Calculated properties

GGA-PBE run on PtNi2Si6 (11-20) (space group P-3m1, trigonal), slab thickness = 3.9 Å finished: mean distance to the nearest neighbour = 2.347 Å, distance between the film's outermost nuclei = 2.086 Å, shortest distance between two atoms = 2.312 Å
GGA-PBEsol run on TiMo2 (001) (space group Fmmm, orthorhombic), slab thickness = 19.7 Å finished: mean distance to the nearest neighbour = 2.642 Å, distance between the film's outermost nuclei = 17.37 Å, shortest distance between two atoms = 2.614 Å
GGA-PBE run on NaAlAsI (110) (space group Fmmm, orthorhombic), slab thickness = 8.8 Å finished: mean distance to the nearest neighbour = 2.665 Å, distance between the film's outermost nuclei = 7.974 Å, shortest distance between two atoms = 2.364 Å
LDA run on Cd2SeTe (11-20) (space group P3m1, trigonal), slab thickness = 4.4 Å finished: mean distance to the nearest neighbour = 2.573 Å, distance between the film's outermost nuclei = 2.933 Å, shortest distance between two atoms = 2.527 Å
GGA-PBEsol run on CrPAs (100) (space group C2/m, monoclinic), slab thickness = 3.6 Å (remark: doubtful) finished: mean distance to the nearest neighbour = 2.318 Å, distance between the film's outermost nuclei = 2.153 Å, shortest distance between two atoms = 2.273 Å
LDA run on D022 TiAl3 (100), slab thickness = 3.8 Å finished: mean distance to the nearest neighbour = 2.660 Å, distance between the film's outermost nuclei = 2.013 Å, shortest distance between two atoms = 2.640 Å
r²SCAN run on ThNi (100) (space group Pnma, orthorhombic), slab thickness = 20.8 Å finished: mean distance to the nearest neighbour = 2.766 Å, distance between the film's outermost nuclei = 19.91 Å, shortest distance between two atoms = 2.659 Å
GGA-PBEsol run on trirutile Li2TiF6 (001), slab thickness = 13.4 Å finished: mean distance to the nearest neighbour = 1.888 Å, distance between the film's outermost nuclei = 11.60 Å, shortest distance between two atoms = 1.855 Å